r²SCAN run on HfMo7 [C2/m] finished: modulus of elasticity in shear = 109 GPa, elastic modulus = 286 GPa
r²SCAN run on W5B2C3 [P-6m2] finished: modulus of elasticity in shear = 207 GPa, elastic modulus = 520 GPa
r²SCAN run on TcW8Si [P4/nmm] finished: modulus of elasticity in shear = 162 GPa, elastic modulus = 413 GPa
r2SCAN+rVV10 run on Pd4Pt2Au3Bi [P4mm] finished: modulus of elasticity in shear = 34 GPa, elastic modulus = 97 GPa
r²SCAN run on Ga16Os6Lu6Si [R3m] finished: modulus of elasticity in shear = 69 GPa, elastic modulus = 174 GPa
r²SCAN run on NpCuKS3 [Cmcm] finished: modulus of elasticity in shear = 21 GPa, elastic modulus = 52 GPa
r2SCAN+rVV10 run on Cd2Ba3As2S2 [R-3m] finished: modulus of elasticity in shear = 29 GPa, elastic modulus = 72 GPa
r2SCAN+rVV10 run on ScY4N5 [C2/m] finished: modulus of elasticity in shear = 134 GPa, elastic modulus = 321 GPa
r2SCAN+rVV10 run on Cd4TeSeS2 [I-42m] finished: modulus of elasticity in shear = 15 GPa, elastic modulus = 40 GPa
r²SCAN run on Ta4Ti9LiNS25 [P3] finished: modulus of elasticity in shear = 24 GPa, elastic modulus = 57 GPa
GGA-PBEsol run on Fe4ZrHfSi2 [P4/mmm] finished: modulus of elasticity in shear = 119 GPa, elastic modulus = 304 GPa
GGA-PBEsol run on CuNiLaSrGe2N2 [Pmm2] finished: modulus of elasticity in shear = 50 GPa, elastic modulus = 131 GPa
r²SCAN run on In2Mg4N [Cmmm] finished: modulus of elasticity in shear = 47 GPa, elastic modulus = 114 GPa
r2SCAN+D4 run on SbTe5 [C2221] finished: modulus of elasticity in shear = 8 GPa, elastic modulus = 19 GPa
r²SCAN run on GaCuBaNa2Si3 [Pmn21] finished: modulus of elasticity in shear = 24 GPa, elastic modulus = 59 GPa
r2SCAN+rVV10 run on Ga2Ba6TeO12 [C2/m] finished: modulus of elasticity in shear = 42 GPa, elastic modulus = 110 GPa